At the HSE06 on HSE06+D3(BJ) geometries level, an S atom (bonded to 3 Mo at 2.37 to 2.38 Å; 2.8 Å from the defect's centre; 1.5 Å into the monolayer MoS2 from the interface) at an S vacancy with added 2 F (charge -1; spin moment 1 μB; 0.7 Å into the monolayer MoS2 from the interface) in a stack of a-SiO2 on monolayer MoS2 (remark: one small model of the interface; includes a wider rearrangement of the stack; atoms move off their sites) shows a ground-state intrinsic atomic orbital charge q_IAO of S of -0.12 e.